Simulation summary

| compound | case | functional | remark | ground-state q<sub>Bader</sub>(Zr) [e] | atoms-in-molecules (AIM) charge on Zr with the core vacancy present and its charge counted [e] |
|---|---|---|---|---|---|
| hydroxylated monoclinic ZrO<sub>2</sub>(-111) surface (4.5 bridging OH/nm²) | surface Zr atom (bonded to 6 O and H; 1.3 Å below the adsorbate-free surface's top heavy atom) beside intact adsorbed SiH2Cl2, 0.75 nm⁻² coverage | r2SCAN on r2SCAN+rVV10 geometries | at best metastable, as a reacted form is lower; a bond of the surface opens | 2.64 | 2.65 |